ωB97M-V//r²SCAN+rVV10 gives the reaction Ge-H* + GaMe3 → Ge-Me* + GaHMe2 (ligand's swap with surface hydrogen) on Ge(100)-(2×1) with H-Ge-Ge-H surface dimers (1.28 nm² supercell) (remark: not checked against measurements) an adsorption energy before reaction (negative if bound) of -0.56 eV, an overall reaction energy, from separated reactants to separated products of 0.01 eV, an energy of the adsorbed products relative to the separated reactants, before desorption of -0.52 eV and a desorption energy of the gaseous product of 0.53 eV.

HSE06-D3(BJ)//r²SCAN+rVV10 predicts that the reaction O-SiCl3* + H2 → O-SiHCl2* + HCl (co-reactant's ligand exchange; following O-H* + SiCl4 → O-SiCl3* + HCl; the grafted Si is bonded to one O of the surface) on α-cristobalite SiO$_2$(101) slab with 4.9 single Si–OH groups per square nanometer of surface (cell area 1.63 nm²) (remark: not checked against measurements) has a reactant adsorption energy (negative if bound) of -0.09 eV, an energy of the separated products relative to the separated reactants of 0.84 eV, a ΔE$_{rxn}$ (separated reactants → separated products, best site found) of 0.79 eV, a reaction energy ΔE$_r$ before product desorption, referenced to the separated reactants of 0.59 eV and a desorption energy of the gas-phase product of 0.25 eV.

HSE06-D3(BJ)//r²SCAN+rVV10 gives the reaction O-H* + BMe3 → O-BMe2* + CH4 (first ligand exchange) on hydroxylated α-Al$_2$O$_3$(0001) with 15.3 bridging OH per nm² (cell area 1.37 nm²) (remark: not checked against measurements) a reactant adsorption energy (negative if bound) of -0.55 eV, an energy of the separated products relative to the separated reactants of -1.29 eV, a reaction energy ΔE$_r$ before product desorption, referenced to the separated reactants of -1.50 eV and a desorption energy of the gas-phase product of 0.21 eV.

r²SCAN+rVV10 gives the etch step H2O2(g) → H2O (near the surface, with no covalent bond to it) + O (on a further Si and a further Si), with the surface's Si-Si parted (the first reaction of H2O2 near the Si-Si dimer bond of (*Si)2(*SiH)SiH; biaxially strained by -2%) on Si(100)-(2×1), with one H on each dimer atom (1.14 nm² cell) (remark: not checked against measurements) a reactant adsorption energy (negative if bound) of -0.26 eV and a product energy relative to the separated reactants of -5.38 eV.

HSE06-D3(BJ)//r²SCAN+rVV10 predicts that the reaction As(CH3)3(g) → As(CH3)2* + CH3* (dissociative adsorption; As(CH3)2 goes to the As atom and CH3 to the In atom) at two bonded surface atoms (bare In and bare As) on clean (110) surface of InAs (1.57 nm² supercell) (remark: not checked against measurements) has an adsorption energy before reaction (negative if bound) of -1.30 eV and a reaction energy from separated reactants to product of -1.09 eV.

r²SCAN+rVV10 predicts that the etch step HBr(g) → Br (on 1 Ga) + H (on 1 P) (HBr splitting its H-Br bond, starting over Ga and P) on GaP(110) at zero adsorbate coverage (1.25 nm² supercell) (remark: not checked against measurements) has an adsorption energy before reaction (negative if bound) of -0.43 eV, a reaction energy relative to the separated reactants of -1.55 eV and a reaction energy ΔE for the same dissociation step (most stable product found relative to the isolated reactants, possibly bonded differently than in the equation) of -1.74 eV.

RPBE//r²SCAN+rVV10 predicts that the reaction Fe(CO)5 → Fe(CO)4* + CO (neutral ligand's displacement) on β-Si3N4(0001) with 6.0 NH2 and 6.0 NH per nm² (1.50 nm² cell) (remark: not checked against measurements) has an adsorption energy before reaction (negative if bound) of 0.24 eV, an overall reaction energy, from separated reactants to separated products of 1.28 eV, a reaction energy ΔE, separated reactants → separated products, at the most favorable site found of 1.19 eV, an energy of the adsorbed products relative to the separated reactants, before desorption of 1.63 eV and a desorption energy of the gaseous product of -0.36 eV.

ωB97M-V//r²SCAN+rVV10 gives the ligand transfer F* + Hacac → acac* + HF, which hands acac to a top In atom (originally bonded to 3 O and 3 F) on fluorinated bixbyite In2O3(111), with 3.4 F per nm² (1.78 nm² cell) (remark: not checked against measurements; the reagent may bind far more strongly at the surface's O) an adsorption energy before reaction (negative if bound) of -0.99 eV.

r²SCAN+rVV10 gives the ligand transfer F* + SiCl3(CH3) → Cl* + SiFCl2(CH3), which hands Cl to a top Hf atom (originally bonded to 6 F) on HfF$_4$ (amorphous) (1.39 nm² supercell) (remark: not checked against measurements; one site of one small amorphous model) an adsorption energy before reaction (negative if bound) of -0.65 eV, a net reaction energy including product desorption, relative to the separated reactants of -0.34 eV, a ΔE from separated reactants to adsorbed products, prior to desorption of -0.93 eV and a product desorption energy of 0.60 eV.

RPBE//r²SCAN+rVV10 gives the etch step CH3F(g) → CH3 (on 1 O) + F (on 1 Hf), with the surface's O-Hf formed, and Hf-O parted (CH3F breaking its C-F bond) on clean a-HfO$_2$ (1.19 nm² supercell) (remark: not checked against measurements; one patch of a glass that a learned potential made) an adsorption energy before reaction (negative if bound) of -0.36 eV and a reaction energy relative to the separated reactants of -1.06 eV.

HSE06-D3(BJ)//r²SCAN+rVV10 gives the reaction NH2(g) + H* → NH3(g) (abstraction by a radical) at a surface Si atom on H-terminated 2×1 surface of 3C-SiC(001) (1.52 nm² supercell) (remark: not checked against measurements; an electron probably moves on adsorption; its electronic state is in doubt; other bonds change too; the surface has already gained unpaired spins) an adsorption energy before reaction (negative if bound) of -1.96 eV.